Computed values

PET-MAD-S 1.6 (machine-learned potential) run on In7As2P5 (R3m, #160) finished: Hill-averaged shear modulus G_H = 27.81 GPa, modulus of elasticity (Hill average) = 72.60 GPa, c11 = 105.9 GPa, c12 = 43.73 GPa, c13 = 36.66 GPa, c33 = 113.6 GPa
HSE12 run on BaSrCrTaO6 (F-43m), at 6 GPa (remark: not the ground state) finished: total magnetic moment per atom = 0.30 μB/atom